{"formula": "amorphous In-Ga-Zn oxide (In:Ga:Zn = 1:3:2)", "case": "O atom (bonded to 1 In and 2 Ga; 2.81 Å from the defect) at an O vacancy holding two H (charge +2; as one H on metal and a hydroxyl; the missing O was bonded to 2 Ga and 2 Zn; nearest metals Zn at 1.5 Å, Ga at 1.9 Å, Zn at 2.2 Å, Ga at 2.3 Å and Ga at 3.3 Å)", "xc": "r²SCAN", "remark": "not checked against measurements; a learned potential made the glass; without the cell's charged background, about 0.2 eV higher per unit of positive charge; with the core hole its sign may differ", "O 1s BE shift (initial state only) vs. mean O BE of the defect-free film [eV]": 0.31, "initial-state O 1s core-level binding energy shift relative to the same atom in the defect-free structure [eV]": 0.19}